Ti3Mo3Si5 (Cm), P = 3 GPa by DFT (PBEsol) => electronic DOS in a window of about ±0.4 eV centered on the Fermi energy 0.661 states/eV per atom
WTaS2Se2 (P3m1), on the lattice of WVS2Se2 by optB88-vdW => electronic DOS in a window of about ±0.4 eV centered on the Fermi energy 0.351 states/eV per atom
VSi5C6 (P-4m2), ε_[001] = +0.75%, uniaxial by AM05 => electronic DOS in a window of about ±0.4 eV centered on the Fermi energy 0.206 states/eV per atom
IrBi3 (Im-3) by WC => electronic DOS in a window of about ±0.4 eV centered on the Fermi energy 0.348 states/eV per atom
Pt2TiCu9 (P4/mmm) by PW91 => electronic DOS in a window of about ±0.4 eV centered on the Fermi energy 0.609 states/eV per atom
Ta2NbC3 (P-6m2), -1% uniaxial strain along [0001] by r2SCAN+rVV10 => electronic DOS in a window of about ±0.4 eV centered on the Fermi energy 0.414 states/eV per atom
C14 Laves phase NbFe2 (P63/mmc), (0001) in-plane biaxial strain of -3% by DFT (PBE) (remark: doubtful) => electronic DOS in a window of about ±0.4 eV centered on the Fermi energy 1.218 states/eV per atom, spin polarisation in the vicinity of the Fermi level 6.97 %, maximum atom-resolved spin moment 0.918 Bohr magnetons
TaZrTi2Si8 (Amm2) by DFT (PBEsol) => electronic DOS in a window of about ±0.4 eV centered on the Fermi energy 0.344 states/eV per atom
MnPd2 (Pnma) by DFT (LDA) => electronic DOS in a window of about ±0.4 eV centered on the Fermi energy 0.615 states/eV per atom, maximum atom-resolved spin moment 3.619 Bohr magnetons [measured: ordered moment 4 μB (orthorhombic, powder, for Mn, sample with 32 at% Mn, neutron diffraction)]
RhCo (P-3m1), ε_[11-20] = +1%, uniaxial by DFT (PBEsol) => electronic DOS in a window of about ±0.4 eV centered on the Fermi energy 1.263 states/eV per atom, maximum atom-resolved spin moment 1.762 Bohr magnetons
CoNi4Si10 (Immm), ε_[001] = +2%, uniaxial by PW91 => electronic DOS in a window of about ±0.4 eV centered on the Fermi energy 0.245 states/eV per atom, energy difference ΔE with respect to the unstrained lattice 2.571 meV atom⁻¹, σ_uniaxial (tensile > 0) 3.135 GPa
Ti8CN3 (C222), at 12 GPa by DFT (PBEsol) => electronic DOS in a window of about ±0.4 eV centered on the Fermi energy 0.489 states/eV per atom